When vanadium and nitrogen co-doped monoclinic Hf0.5Zr0.5O2 (P21/c) with cation-site and anion-site dopant fractions of 6.25% and 3.12% respectively (unstressed, disorder represented by a single Hf15Zr15V2O62N2 quasirandom cell) is calculated with r2SCAN+rVV10, the mean BEC of V is 4.47 e, the mean BEC of Hf is 5.23 e, the mean BEC of Zr is 5.31 e, the mean BEC of O is -2.62 e and the mean BEC of N is -2.10 e.